Simulation summary

r2SCAN gives Ti<sub>2</sub>MnCu (P4/mmm) a width of hyperbolic range of 0.00 eV and a mean interband ε2 from 800 to 2500 nm of 27. r2SCAN predicts that Ba<sub>5</sub>Mg<sub>4</sub>Ag<sub>4</sub> (I4/m) has an electrons per atom (filled shells, Ba 5p) of 6.0, a band centre from the Fermi level (filled shells, Ba 5p) of -14.37 eV, an electrons per atom (filled shells, Ag 4d) of 9.9 and a band centre from the Fermi level (filled shells, Ag 4d) of -4.92 eV. r2SCAN + spin-orbit coupling gives monoclinic Li<sub>2</sub>ZrO<sub>3</sub> a valence spin splitting of 0.00 meV, a valence spin splitting coefficient α of 0.00 eV Å, a conduction spin splitting of 0.00 meV and a conduction spin splitting coefficient α of 0.00 eV Å. r2SCAN predicts that ScPdAgAl (F-43m) has a colour CIELAB (L*) of 72, a colour CIELAB (a*) of 12, a colour CIELAB (b*) of 13 and a colour CIELAB (C*) of 18. r2SCAN gives La<sub>3</sub>Al<sub>2</sub> (P4/mbm) a plasma frequency of 2.85 eV, a rms Fermi velocity of 3.25 ×10⁵ m/s, a resistivity times mean free path of 21.4 ×10⁻¹⁶ Ω m², a lowest plasma frequency of 2.19 eV, a highest plasma frequency of 3.13 eV and a resistivity times mean free path along best axis of 18.0 ×10⁻¹⁶ Ω m². r2SCAN+rVV10 shifted to the HSE06 gap gives C12H19N5O2 (P-1) an onset of direct absorption at 1 per μm of 3.56 eV, a calculated onset above band gap of 0.04 eV, an onset of direct absorption at 10 per μm of 3.62 eV, a direct absorption at 589 nm of 0.00 per μm and an efficiency of an ideal solar cell 0.5 μm thick by direct absorption of 1.0 %. r2SCAN predicts that Fe<sub>3</sub>SnGe (R-3m) has an electrons per atom (filled shells, Fe 3d) of 6.8, a band centre from the Fermi level (filled shells, Fe 3d) of -2.72 eV, an electrons per atom (filled shells, Sn 5s) of 1.4, a band centre from the Fermi level (filled shells, Sn 5s) of -8.06 eV, an electrons per atom (filled shells, Sn 5p) of 2.9 and a band centre from the Fermi level (filled shells, Sn 5p) of -3.76 eV. r2SCAN gives Ca<sub>5</sub>CrN<sub>5</sub> (C2/m) a shear modulus of 33.6 GPa, a Young's modulus of 84.7 GPa, a Poisson ratio of 0.26, a density of 2.70 g/cm³, a hydrostatic bulk modulus of 58.2 GPa and a universal anisotropy index of 0.53. r2SCAN gives fassinaite (Pb<sub>2</sub>(CO<sub>3</sub>)(S<sub>2</sub>O<sub>3</sub>)) an electrons per atom (filled shells, S 3p) of 2.9, a band centre from the valence band top (filled shells, S 3p) of -3.02 eV, an electrons per atom (filled shells, O 2p) of 4.8 and a band centre from the valence band top (filled shells, O 2p) of -4.11 eV. r2SCAN gives Ca<sub>2</sub>Mg<sub>6</sub>Sn<sub>3</sub> (P-62m) a reflectance (450 nm) of 62 %, a reflectance (550 nm) of 56 %, a reflectance (633 nm) of 54 % and a reflectance (650 nm) of 53 %. r2SCAN+U predicts that Mg<sub>2</sub>MnSbO<sub>6</sub> (P1) has an electron density of states mass of 10 m_e, an effective density of conduction states at 300 K of 8.1e+20 per cm³, a distance to the next conduction band of its spin of 1.82 eV, a hole mass of 9.6 m_e, a hole density of states mass of 14 m_e and an effective density of valence states at 300 K of 1.3e+21 per cm³. r2SCAN gives BaAgZnIn2 (Imm2) a bulk modulus of 46 GPa. r2SCAN gives LuNiGa (Pnma) a quadrupole coupling size (Ni) of 14.6 MHz, a highest NQR line (Ni) of 7.68 MHz, a field gradient Vzz (Ga) of 6.26 ×10²¹ V/m², a field gradient's asymmetry (Ga) of 0.03, a quadrupole coupling size (Ga) of 25.9 MHz and a highest NQR line (Ga) of 12.9 MHz. r2SCAN predicts that CrPd<sub>12</sub>Sn<sub>3</sub> (P4/mmm) has a states at the Fermi level per eV per atom of its element (Cr 3d) of 2.00, a states at the Fermi level per eV per atom of its element (Pd 4d) of 0.44, a states at the Fermi level per eV per atom of its element (Sn 5s) of 0.054 and a states at the Fermi level per eV per atom of its element (Sn 5p) of 0.22. r2SCAN predicts that NaAg<sub>2</sub>GaF<sub>8</sub> (C2/m) has a hole mass (along b) of 2.4 m_e, a hole mass (along c) of 8.4 m_e and a hole mass (normal to the bc plane) of 32 m_e. r2SCAN predicts that Pd<sub>8</sub>ZnSi<sub>2</sub> (C2/m) has an interband ε2 (3 eV) of 11 and an interband ε2 (5 eV) of 5.4.